Computed values

| formula | space group | case | functional | remark | surface energy [J/m2] |
|---|---|---|---|---|---|
| NiAuZn3 | P21/m | (010) surface, 7.3 Å film | HISS+SOC | doubtful: it includes the strain energy of another functional's geometry | 1.4 |
| (010) BeZnTe2 surface | Cm | 4.1 Å thick film | r²SCAN | - | 0.3 |
| (101) KRh2P2 surface | I4/mmm | 7.4 Å thick film | PBEsol | - | 1.1 |
| (11-20) Cd5S2Se3 surface | R3m | 4.2 Å thick film | vdW-DF3-opt2 | doubtful: it includes the strain energy of another functional's geometry | 0.4 |
| (100) Ag7Al surface | I4/mmm | 10.1 Å thick film | r2SCAN+SOC | doubtful: it includes the strain energy of another functional's geometry | 1.1 |
| (010) In5P4Sb surface | Cm | 8.5 Å thick film | MS-B86bl | doubtful: it includes the strain energy of another functional's geometry | 0.5 |
| (101) ScHf4Zn5 surface | P4/mmm | 9.6 Å thick film | PET-OMAD-S (machine-learned potential) | - | 1.9 |
| (001) LiGdO2 surface | Pnma | 7.9 Å thick film | PBEsol+SOC | - | 1.8 |
| CaRuO3 | R-3c | (11-20) surface, 8.2 Å film | HSE06 | doubtful: it includes the strain energy of another functional's geometry | 1.0 |
| (100) tetragonal double perovskite strontium zinc tungstate surface | - | 5.5 Å thick film | r²SCAN | - | 1.0 |
| (11-20) LiZrSe2 surface | P-3m1 | 11.0 Å thick film | r²SCAN | - | 0.7 |
| MgCd2HgTe4 | P3m1 | (11-20) surface, 6.9 Å film | PBEsol | - | 0.3 |
| (100) MoAl4 surface | I4/m | 16.4 Å thick film | LDA | doubtful: it includes the strain energy of another functional's geometry | 2.0 |
| (110) BaMg3La2 surface | P4/mmm | 11.3 Å thick film | HSE06 | doubtful: it includes the strain energy of another functional's geometry | 0.7 |
| (11-20) In4AlN2As3 surface | R3m | 7.8 Å thick film | r2SCAN+rVV10 | - | 0.6 |
| (001) Y2InN surface | Cmcm | 9.6 Å thick film | HSE06 | doubtful: it includes the strain energy of another functional's geometry | 0.9 |
| Al4PAs3 | P3m1 | (11-20) surface, 6.0 Å film | SCAN+rVV10 | doubtful: it includes the strain energy of another functional's geometry | 1.0 |
| (101) TiBi2 surface | I4/mcm | 6.7 Å thick film | r2SCAN+rVV10 | doubtful: it includes the strain energy of another functional's geometry | 0.9 |
| (010) Ca6AgGa5 surface | Cmmm | 23.0 Å thick film | PET-OMat-S (machine-learned potential) | - | 0.6 |
| (10-10) cerium bromide surface | P63/m | 13.8 Å thick film | r²SCAN | doubtful: it includes the strain energy of another functional's geometry | 0.1 |
| (101) Ru2NiAl3 surface | P4/mmm | 8.4 Å thick film | WC | doubtful: it includes the strain energy of another functional's geometry | 2.9 |
| (100) aluminum arsenate surface | Cmmm | 6.0 Å thick film | r2SCAN+rVV10 | - | 2.5 |
| (010) MnNi5 surface | Cmmm | 10.5 Å thick film | LDA | doubtful: it includes the strain energy of another functional's geometry | 3.0 |
| (010) MgCdTe2 surface | Cm | 11.4 Å thick film | HSE06 | - | 0.3 |
| (100) TiSiSb surface | P4/nmm | 10.8 Å thick film | HSE06 | doubtful: it includes the strain energy of another functional's geometry | 1.5 |
| (100) La2GeS5 surface | Pbam | 7.7 Å thick film | HSE06 | doubtful: it includes the strain energy of another functional's geometry | 0.4 |
| (100) Ba2MgF6 surface | I4/mmm | 6.0 Å thick film | HSE12s+SOC | doubtful: it includes the strain energy of another functional's geometry | 0.6 |
| (11-20) Ni2CuAl2 surface | R3m | 6.7 Å thick film | PBEsol | - | 1.8 |
| (100) BiInSe3 surface | Pnma | 14.7 Å thick film | r²SCAN | - | 0.4 |
| (10-10) IST surface | P-3m1 | 7.5 Å thick film | r²SCAN | - | 0.3 |
| SrZn3 | R-3m | (11-20) surface, 8.6 Å film | LDA | doubtful: it includes the strain energy of another functional's geometry | 0.9 |
| (101) RhPdBi4 surface | P4/mmm | 3.9 Å thick film | PET-MAD-S 1.6 (machine-learned potential) | - | 0.5 |